r-TiAl2, Ti-site Pd (Pd(Ti)), substitution level 1/8; hybrid DFT (HSE06); near-Fermi-level density of states (DOS, window half-width ≈ 0.4 eV) 0.322 states/eV per atom